Relaxed structures from a DFT study of the aqueous cleavage of the Ge-O bond of Ge(OH)3-OGe(OH)3 (a cluster model of GeO2) by F⁻; no further explicit waters

They can include metastable forms and fragments. Learned potentials proposed many of the starting structures.

The reactants' complex (1 F, 2 Ge, 6 H and 7 O atoms, charge -1, singlet), relaxed in B3LYP-D4 in a continuum of water:
16
pbc="F F F"
O -1.377 -2.098 -0.179
Ge -1.485 -0.414 -0.672
O -2.545 -0.269 -2.083
O -2.223 0.661 0.539
O 0.14 0.228 -1.056
Ge 1.365 0.759 0.121
O 2.238 -0.578 0.838
O 0.378 1.701 1.284
O 2.593 1.75 -0.684
F 0.737 -2.554 1.094
H -0.519 -2.293 0.345
H -2.452 -1.018 -2.694
H -1.515 1.135 1.024
H 1.632 -1.399 0.96
H 0.791 1.788 2.159
H 2.242 2.6 -0.997

The products' complex (1 F, 2 Ge, 6 H and 7 O atoms, charge -1, singlet), relaxed in B3LYP-D4 in a continuum of water:
16
pbc="F F F"
O 1.73 2.682 -1.718
Ge 0.837 1.389 -0.903
O -0.867 1.463 -1.404
O 1.659 -0.098 -1.352
O 0.775 1.59 0.882
Ge -0.876 -1.733 0.763
O -0.674 -0.566 2.094
O 0.465 -2.113 -0.214
O -1.802 -3.034 1.552
F -2.103 -0.891 -0.279
H 1.378 3.564 -1.517
H -1.384 0.706 -1.062
H 1.205 -0.903 -0.911
H -0.174 0.22 1.776
H 1.66 1.56 1.283
H -1.829 -3.838 1.009

An intermediate (1 F, 2 Ge, 6 H and 7 O atoms, charge -1, singlet), relaxed in B3LYP-D4 in a continuum of water:
16
pbc="F F F"
O -1.676 -1.168 -1.125
Ge -1.585 0.539 -0.612
O -2.227 1.617 -1.875
O -2.778 0.864 0.672
O 0.06 0.95 -0.184
Ge 1.394 -0.168 0.53
O 1.011 -1.469 -0.685
O 2.663 1.064 0.175
O 0.564 -0.206 2.137
F 2.756 -1.264 1.219
H -0.76 -1.531 -1.059
H -1.713 1.56 -2.697
H -2.564 0.394 1.494
H 1.534 -2.264 -0.5
H 2.242 1.833 -0.241
H 1.079 -0.75 2.753
